Simulation summary

## fluorinated m-HfO₂(1̄11) slab with 18.3 F atoms per nm² of surface, surface F atom (bonded to Hf, and to Ta of the adsorbate; 0.1 Å above the adsorbate-free surface's top heavy atom) beside intact adsorbed TaCl5, adsorption density 0.76 nm⁻²
PBEsol ΔSCF on r2SCAN+rVV10 geometries results
remark: its lab check passed, but had no case like this; the surface is metastable, as it has a lower form; partly dissociated, with a bond stretched by over 18%; a bond of the surface opens
F 1s BE (vs. E_vac of the adsorbate-free surface, one-point calibration to experiment): 692.76 eV

## aq. H₂O₂ oxidation of Cd(OH)(H₂O)₂-SeH (Cd-Se bond, CdSe cluster model), stepwise oxidation mechanism, 3 additional explicit waters, etchant concentration 1 mol/L
ωB97M-V/C-PCM//B3LYP-D4 results
remark: this method missed its lab check; probably too high, as this functional overestimates saddles with a long O-O bond; includes the metal's uptake of water; the metal may hold too few waters
G_rel of TS2 (Se–O formation, Cd–Se and O–O scission, H-transfer, 25 °C, zero at isolated reactants): 101.8 kJ/mol

## the reactant complex of the gas-phase ligand exchange ScHBr2 + AlH3 → ScH2Br + AlH2Br, singlet
PBE0-D3(BJ)//ωB97X-D3(BJ) results
remark: not checked against measurements
relative enthalpy at 298 K (vs. separated reactants): -191.1 kJ/mol

## bare rutile TiO2(110), reaction Ti(dmae)2* + Hdmae(g) → Ti(dmae)3* + H* (on O) (dmae = 2-dimethylaminoethoxide) at a top Ti atom (originally bonded to 5 O), 1.15 nm² cell
RPBE//r2SCAN+rVV10 results
remark: not checked against measurements; a state may be metastable; crowded by its periodic images; sensitive to the slab's thickness
ligand uptake energy (negative = exothermic): -0.06 eV